At the r²SCAN+rVV10 level, a shorted capacitor of polar (Pca21) Hf0.5Zr0.5O2 (001) between Ta-ended TaN(111) electrodes (8 cation planes thick, ordered alloy, rock-salt TaN strained to fit the film, abrupt single-domain model, polarization counted from cubic fluorite, with 1 O removed for each outermost cation at its top interface, polarized away from the top interface, at the interface that the polarization points away from) (remark: not checked against measurements) shows a distance between the film's outermost cation plane and the first electrode plane of 2.68 Å, a Δz_buckling (first electrode layer) of 0.14 Å and a σ_Bader (electrode half next to the interface) of -3.11 e/nm². According to r²SCAN-D4//ωB97X-D3(BJ), the gas-phase dissociative ionization e⁻ + Ti(CH2Ph)Cl3 → TiCl3 + CH2Ph⁺ + 2 e⁻ (remark: not checked against measurements) has a thermochemical reaction threshold ΔE(0 K) of 9.27 eV. According to HSE06-D3(BJ)//r²SCAN+rVV10 with a ωB97M-V cluster correction, the reaction Si-H* + Zr(MeCp)2Me(OMe) → Si-Zr(MeCp)2(OMe)* + CH4 (ligand exchange on a hydrogen-ended surface) on 2×1-reconstructed Si(100) surface with each dimer atom capped by a single hydrogen atom (1.18 nm² cell) (remark: not checked against measurements; crowded by its periodic images) has an activation energy Ea measured from the adsorbed state of 1.52 eV, a relative energy of the TS (separated reactants = 0) of 0.74 eV, a reverse activation energy relative to the adsorbed products of 1.82 eV and an overall energy barrier including desorption (largest rise from any state to a subsequent one) of 1.52 eV. According to r2SCAN meta-GGA, Fe at the Σ3 (112)[1-10] symmetric tilt grain boundary of bcc Mo (substituting on the most open Mo site, one solute atom per 0.73 nm²) (remark: this method missed its lab check) has a dopant or impurity segregation energy, bulk Mo substitutional site as zero (negative if trapped) of 0.05 eV. At the rev-vdW-DF2 level, Si adatom on free-standing monolayer black phosphorus (remark: its spin or shape changed in this method; such values missed their lab check) shows an E(+/0) - E_VBM of -0.20 eV, an E_CBM - E(+/0) of 0.98 eV and an ε(+1/0) − E_vac of -5.36 eV. According to rev-vdW-DF2, interstitial F in the subsurface of Si-terminated tetragonal WSi2(112) (the most weakly bound atom of an adsorbed layer of 9.7 F atoms/nm² (8 per cell), with the others left on the surface, most stable site 2.15 to 4.3 Å deep) (remark: metastable, as a structure with a displaced host atom lies lower) has a vertical offset of F above the highest atoms of the clean substrate of -3.31 Å, a F–Si NN distance of 1.65 Å, a F–W NN distance of 2.05 Å, a nearest-neighbor F–F distance between this atom and the rest of the layer of 4.98 Å and a Bader net atomic charge Q(F) of -0.96 e. At the ωB97M-V/C-PCM//B3LYP-D4 level, the aqueous reaction H2O + TiF3(OSi(OH)3) → Si(OH)4 + TiF3(OH) (undissociated molecules at 1 mol/L in pure water, no explicit solvent) (remark: checked against only a few measurements) shows a Gibbs free energy of reaction at 25 °C of 0.6 kJ/mol. At the HSE06 on r²SCAN geometries level, a Zn atom (bonded to 4 O; 1.80 Å from the defect) at an O vacancy (charge +2; the missing O was bonded to 4 Zn; nearest metals Zn at 1.8 Å, Zn at 1.9 Å, Zn at 2.0 Å, Zn at 2.1 Å and Zn at 3.0 Å) in amorphous In-Zn oxide (In:Zn = 1:3) (remark: such values missed their lab check; a learned potential made the glass; the sign means little, as η is near 1) shows a ⁶⁷Zn NQCC (C_Q) of 7.3 MHz. At the HSE06 on r²SCAN geometries level, a Zn atom (bonded to 4 O; 2.54 Å from the defect) at an O vacancy with one H 2.0 Å away (charge -1; as H on metal; the missing O was bonded to 1 In and 3 Zn; the metals nearest to the vacant site are In at 1.6 Å, Zn at 1.9 Å, Zn at 2.1 Å, Zn at 2.6 Å and Zn at 3.3 Å) in amorphous In-Zn mixed oxide with a molar In-to-Zn ratio of 1:1 (remark: such values missed their lab check; a learned potential made the glass; it may ionize in a larger cell; metals trap two of the electrons, and in HSE06 such forms are almost never as stable as charge +1) shows a ⁶⁷Zn NQCC (C_Q) of 22.5 MHz. According to r²SCAN+rVV10, HfO2:Sc (Pca2₁, 6.25% cation-site substitution, 1.56% of O sites vacant for charge balance) (clamped to the polar phase's (001) plane at +3% biaxial strain, in its own lowest orientation, one quasi-random Hf30Sc2O63 cell) (remark: not checked against measurements) has an energy difference from the polar Pca2_1 film, E − E_film(Pca2_1) of -26.9 meV per formula unit. According to ωB97M-V/SMD//B3LYP-D4 with 12 explicit outer waters, the conversion of [TeO(C2H4NO2)(OH)4]⁻ by C2H5NO2 into [TeO2(C2H4NO2)2(OH)]⁻ plus 2 H2O in aqueous solution (ligand, in any protonation state: glycinate) (remark: not checked against measurements, and ωB97M-V/SMD's mean absolute error on binding constants is 2.5 log units) has a log_10 K (25 °C) of -7.2 and a ΔrG° at 25 °C of 41.4 kJ/mol. At the PBEsol ΔSCF on r²SCAN+rVV10 geometries level, a surface Ti atom (bonded to 6 O; 1.5 Å below the adsorbate-free surface's top heavy atom) beside the adsorbed product of the step O-H* + Ti(OMe)4 → O-Ti(OMe)3* + MeOH on hydroxylated (001) face of anatase-phase TiO2 bearing 4.7 terminal OH groups per square nanometer (coverage 0.78 per nm²) (remark: its lab check passed, but had no case like this; the real surface's full reconstruction is left out; its calibration, in a metal, may not carry over; the product may have lower forms; less sure, as electrons probably drifted into a level that the hole pulls down; less sure for a transition metal in a compound) shows a Ti 2p3/2 BE (vs. E_vac of the adsorbate-free surface, one-point calibration to experiment) of 463.06 eV. According to HISS, an O vacancy with added NH near the interface of orthorhombic Hf0.5Zr0.5O2(100) on amorphous SiO2 (0.3 Å into the orthorhombic Hf0.5Zr0.5O2 from interface 1) (remark: one site in one model; a metastable level in HSE06; the passivant doesn't stay bonded at the defect; a nearby site is lower; a lower state of another sort isn't counted; includes a wider rearrangement of the stack; its depth differs with its charge; the same calculation in HSE06 missed its lab check) has a (+3/+2) charge transition level above the VBM of orthorhombic Hf0.5Zr0.5O2 of 2.85 eV. According to r2SCAN meta-GGA, gallium antimonide (GaSb) (F-43m) (in tension along [221], other stresses relaxed) has a strain perpendicular to both the pulling direction and [1-10] at 1% axial extension of -0.3 %, a strain perpendicular to both the pulling direction and [1-10] at 2.5% axial extension of -0.8 %, a strain perpendicular to both the pulling direction and [1-10] at 5% axial extension of -1.5 %, a strain perpendicular to both the pulling direction and [1-10] at 7.5% axial extension of -2.3 %, a strain perpendicular to both the pulling direction and [1-10] at 10% axial extension of -3.2 % and a strain perpendicular to both the pulling direction and [1-10] at 12.5% axial extension of -4.0 %. At the optB86b-vdW level, SnSSe(S-Sn-Se)/SnS2 in AbC CbA stacking, SnSSe on top and its atoms listed from the bottom (sites lettered from the bottom, anions in capitals, strained to a common lattice) (remark: not checked against measurements; sensitive to the choice of valence shells) shows a total energy relative to the AbC AcB stacking of 86.05 meV per unit cell and a distance from the top atomic plane of the lower layer to the bottom atomic plane of the upper layer of 3.696 Å. At the HSE06 hybrid DFT level, the arsenic-vacancy–hydrogen complex near the interface of Al2O3-capped cation-terminated In0.5Ga0.5As(001) (2.0 Å into the In0.5Ga0.5As from interface 1, the upper cation-terminated (001) face of In0.5Ga0.5As against Al2O3) (remark: one site in one model; the passivant doesn't stay bonded at the defect; this method missed its lab check) shows a one third of the trace of the 115In hyperfine tensor A, atom with the most spin, charge state -1 of -242.3 MHz. At the DD-PBE0 on HSE06 geometries level, P_In in indium(III) phosphide (InP) (charge +1, spin 1/2, about C3v symmetry, nucleus: P with 1 P at 2.28 Å and 3 In at 2.62 to 2.66 Å, 3.98 Å from the atom with the most spin, mean of 3 alike) (remark: its structure isn't quite that of the measured centre) shows a spin-up minus spin-down electron count in the atom's Voronoi cell of 0.073 electrons. At the r²SCAN ΔSCF on HSE06 geometries level, an O atom (bonded to 3 Al at 1.82 to 1.87 Å; 2.0 Å from the defect's centre; 1.3 Å into the amorphous Al2O3 from the interface) at an O vacancy (charge +2; 0.6 Å into the amorphous In3GaZn2O8 from the interface) in a stack of Al2O3 on In3GaZn2O8 (both amorphous) (remark: atoms' shifts narrowly missed their lab check; one small model of the interface; includes a wider rearrangement of the stack; atoms move off their sites) shows an O 1s chemical shift from the average binding energy in the bulk-like region of the amorphous Al2O3 in the absence of the defect of 1.24 eV. At the r2SCAN meta-GGA level, the H_i–V_Si complex in alpha-quartz silicon dioxide (P3221) (net spin 0 μB at charge -1 and 1 μB at charge -2) (remark: a lower electronic state was found; one charge is never the lowest (negative U); such energies were too low in their lab check) shows a vertical electron photoionization energy of the defect in charge state -2 of 5.32 eV and a vertical emission energy for radiative hole capture at charge state -2 of 1.29 eV. At the r2SCAN meta-GGA level, an extra Ga atom in amorphous Ta2O5 (charge +3, mean over cells' lowest sites) (remark: a learned potential made the glass) shows a QTAIM charge of Ga of 2.02 e and a net spin moment of 0.0 μ_B. According to harmonic transition-state theory on optB88-vdW//rev-vdW-DF2, Rh(acac)(CO)2* → Rh(acac)(CO)* + CO* on the Rh(100) surface (acac: acetylacetonate) (remark: the same calculation in rev-vdW-DF2 missed its lab check on barriers) has a log10 of the forward rate constant in s⁻¹ at 200 °C of 10.6, a log10 of the forward rate constant in s⁻¹ at 300 °C of 11.0, a log10 of the forward rate constant in s⁻¹ at 400 °C of 11.3, a log10 of the reverse rate constant in s⁻¹ at 300 °C, per site at unit coverages of 9.7 and a common logarithm of the reaction probability per molecule striking the surface from the gas at 300 °C of 0.0. At the r²SCAN-D4//ωB97X-D3(BJ) level, the gas-phase ion-pair formation e⁻ + Mo(CO)(PMe3) → Mo(PMe3)⁻ (as loosely held pieces) + CO⁺ + e⁻ (remark: not checked against measurements) shows a thermochemical reaction threshold ΔE(0 K) of 15.62 eV. At the rev-vdW-DF2 level, the reaction Ru(chd)(CO)3* → Ru(chd)(CO)2* + CO* on Al/Ru-terminated RuAl(110) (chd: 1,3-cyclohexadiene) (remark: this method puts whole depositions too far uphill) shows a reaction energy with each species adsorbed separately of -0.68 eV. At the rev-vdW-DF2 level, the reaction Ni(tmeda)Cl2* → Ni(tmeda)Cl* + Cl* on Al/Ni-terminated NiAl(110) precovered with 7.3 CH3 per nm² (1.64 nm² cell, tmeda: tetramethylethylenediamine) (remark: this method missed its lab check on clean surfaces' barriers; only an estimate, as no saddle converged) shows a forward barrier Ea,fwd, referenced to the adsorbed reactant of 0.61 eV. According to HSE06 on r²SCAN geometries, an O atom (bonded to 1 Ga and 3 Zn; 3.04 Å from the defect) at interstitial H (charge -1; as a hydroxyl; nearest metals Zn at 2.5 Å, Ga at 2.5 Å, Zn at 2.5 Å, Ga at 2.7 Å and Zn at 3.0 Å) in amorphous indium gallium zinc oxide with an atomic ratio of In:Ga:Zn = 1:3:6 (remark: such values missed their lab check; a learned potential made the glass; metals trap two of the electrons, and in HSE06 such forms are almost never as stable as charge +1; includes a lasting rearrangement of the glass) has an electric quadrupole coupling constant C_Q of the O-17 nucleus of -1.71 MHz. According to GGA-PBEsol, the band of the Mo-O stretch of O bonded to two Al and Mo (mixed with the skeletal bend at Al bonded to six O; one mode per cell) at the reacting site after the step MoF6 → MoF5* + F* on clean α-Al2O3(0001) surface (1.4 nm² cell) (remark: the product may have lower forms) has a mean length of the bonds involved in the stretch of 1.816 Å. At the r²SCAN+rVV10 with HSE06 band edges level, Ge on Pb's site in rock-salt PbSe (Fm-3m) (with the pure elements as reservoirs) (remark: not checked against measurements) shows a defect formation enthalpy with the Fermi energy at midgap of 1.24 eV and a thermodynamically stable charge state at EF = E_VBM + Eg/2 of 0.00 e. According to r2SCAN meta-GGA, a Ga atom (bonded to 4 O; to 6 O without the defect; 3.99 Å from the defect) at interstitial H (charge -1; as a hydroxyl; nearest metals Ga at 2.5 Å, In at 2.7 Å, In at 2.8 Å, In at 3.2 Å and Ga at 3.2 Å) in amorphous indium gallium zinc oxide with an atomic ratio of In:Ga:Zn = 1:4:1 (remark: not checked against measurements; a learned potential made the glass; metals trap two of the electrons, and in HSE06 such forms are almost never as stable as charge +1; without the cell's charged background, about 0.2 eV higher per unit of positive charge; with the core hole its sign may differ) has an initial-state Ga 1s core-level binding energy shift relative to the Ga average in the defect-free film of 0.25 eV and a ΔEB(Ga 1s, initial state) with respect to the same site in the defect-free cell of 0.26 eV. According to RPBE on rescaled r²SCAN geometries (VASP), Be substituting for Au at the (111) coherent twin boundary in gold (Au) (Fm-3m) (relative to its site in the bulk) (remark: not checked against measurements; a lower structure may be missing) has an E_site at d = 0.0 Å from the fault center (hexagonal layer) of 0.005 eV and an E_seg (cubic stacking, 2.4 Å from the fault midplane) of -0.002 eV. At the r²SCAN+rVV10 on rescaled rev-vdW-DF2 geometries level, Sc occupying a single Al vacancy 5.5 Å below the γ-TiAl(110) surface with Al termination (indices of the four-atom cell) (remark: the same calculation in rev-vdW-DF2 missed its lab check on pure metals; the slab may have a lower magnetic state) shows a reaction energy ΔE for host + Sc(s) → Sc-substituted host + Al(s) of 1.77 eV. At the HSE06 hybrid DFT level, Mo on Ge's site in rutile GeO2 (P42/mnm) (net spin 1 μB at charge +1 and 2 μB at charge 0) shows an offset ΔQ of the potential energy curve minima for charge states +1 and 0 of 0.85 amu^½ Å and a largest atom displacement on changing charge state, +1/0 of 0.05 Å. At the r²SCAN+rVV10 level, a reconstructed, initially clean β-Si3N4(0001) surface with 5.3 adsorbed H atoms per nm² (1.50 nm² cell) (remark: a rebuilt layer, which a real surface needn't reach) shows a highest occupied state of the slab's upper half relative to the vacuum level of -5.51 eV and a conduction band minimum of the slab's upper half relative to vacuum of -1.44 eV.